DFT results

We ran GGA-PBEsol on monoclinic Nb1 Rh1 (space group No. 10) (P = 6 GPa) and found that its N(E) within ~0.2 eV of EF is 0.965 states/eV per atom.

We ran HSE06 on tetragonal B2 Pt1 Rh1 (space group No. 119) and found that its lowest ω_opt(Γ) (< 0 if imaginary) is 121.0 cm-1.

We ran GGA-PBEsol on tetragonal As6 Hf4 Pb1 Si1 (space group No. 121) and found that its V/N is 19 Å³/atom.

We ran GGA-PBEsol on rhombohedral Pb4 Se2 Sn1 Te3 (space group No. 160) (remark: without LO-TO splitting) and found that its top zone-centre optical mode is 139 cm-1.